First-principles data

FeIrCuGa intermetallic (space group F4̄3m) / r2SCAN / ε′(633 nm): -1.1 / imaginary part of the relative permittivity at 633 nm: 17
cesium silver molybdenum chloride CsAg₂MoCl₈ (space group P1̄) / r2SCAN+U+rVV10 / Vzz(Mo): -9.02 ×10²¹ V/m² / quadrupole asymmetry parameter for molybdenum: 0.36 / Mo NQCC (absolute value): 4.80 MHz / highest Mo NQR frequency: 1.41 MHz
Ca3Pd4Sb4 (space group Immm) / r2SCAN / Ca 3d partial density of states at the Fermi level per eV per Ca atom: 0.23 / Pd 4d partial density of states at the Fermi level per eV per Pd atom: 0.31 / Sb 5s partial density of states at the Fermi level per eV per Sb atom: 0.022 / Sb 5p partial density of states at the Fermi level per eV per Sb atom: 0.44
YPd₂Au₅ intermetallic (space group Pbam) / r2SCAN / formation enthalpy: -0.5 eV per atom
copper magnesium aluminum oxide CuMg₃₀AlO₃₂ (space group P4/mmm) / r2SCAN shifted to the HSE06 gap / static refractive index n(0): 1.68 / ε∞: 2.82 / refractive index at a wavelength of 589 nm: 1.69 / long-wavelength Δn: 0.001 / birefringence Δn at 589 nm: 0.002 / Abbe no.: 70
C₁₆H₁₂I₂MnN₈ (space group C2/c) / r2SCAN+rVV10 / average atomic basin volume of manganese from Bader analysis: 12.0 Å^3 / average atomic basin volume of carbon from Bader analysis: 9.6 Å^3 / average atomic basin volume of nitrogen from Bader analysis: 14.6 Å^3 / average atomic basin volume of hydrogen from Bader analysis: 6.5 Å^3 / average atomic basin volume of iodine from Bader analysis: 54.0 Å^3
strontium yttrium silver chloride SrYAgCl₆ (space group P3̄1c) / r2SCAN with spin–orbit coupling / valence-band spin splitting: 0.00 meV / linear-in-k valence-band spin-splitting parameter: 0.00 eV Å / spin splitting of the conduction band: 0.00 meV / CB spin-splitting coefficient α: 0.00 eV Å
HfZr intermetallic (space group P6̄m2) / r2SCAN / average atomic basin volume of hafnium from Bader analysis: 24.4 Å^3 / average atomic basin volume of zirconium from Bader analysis: 21.2 Å^3
Ca3Ga2N4 (space group C2/m) / r2SCAN / distance to the convex hull: 15 meV/atom / cohesive energy: 4.37 eV per atom / crystal density: 4.04 g/cm³ [measured: Ca3Ga2N4 (α, C2/c): density 4.211 g/cm³ (monoclinic, X-ray density)]
RhSbTe₄ (space group P2/m) / r2SCAN+rVV10 (remark: metallic, and in good metals electrons carry most of the heat) / ratio of bulk modulus to shear modulus: 2.15 / longitudinal sound velocity vL: 3.34 km/s / transverse acoustic velocity: 1.79 km/s / average sound speed v_avg: 2.00 km/s / Debye temperature: 198 K / minimal lattice thermal conductivity (k_min): 0.43 W/m-K
BaGa₂Ge₂O₈ (space group C2/c) / r2SCAN / hole effective mass mh* at 16° to the [101̄] axis: 14 m_e / hole effective mass mh* at 9° to the [101] axis: 40 m_e
CoSbP (space group P2₁/c) / r2SCAN / formation enthalpy: -0.3 eV per atom
Hf₄SiC₂Sb (space group P6̄m2), recoil-free γ-ray resonance absorption by antimony-121 / r2SCAN / antimony isomer shift referenced to InSb: 0.49 mm/s / Sb quadrupole coupling constant: 8.22 mm/s / Vzz(Sb): -18.7 ×10²¹ V/m² / quadrupole asymmetry parameter for antimony: 0.00
In₇Bi₃ intermetallic (space group Cmmm) / r2SCAN+rVV10 / N(EF): 0.46 per eV per atom
HoErGeBr2 (space group P3m1) / r2SCAN+rVV10 / conduction-band density-of-states effective mass: 1.0 m_e / electron effective density of states (Nc) at 300 K: 2.6e+19 per cm³ / energy separation to the next conduction band: 2.53 eV / hole effective mass mp*: 1.0 m_e / m*_DOS,h: 2.3 m_e / valence band effective density of states Nv at 300 K: 8.9e+19 per cm³
C₁₁H₉FN₂O₅ (space group P1̄) / r2SCAN+rVV10 / calculated band-gap energy: 3.3 eV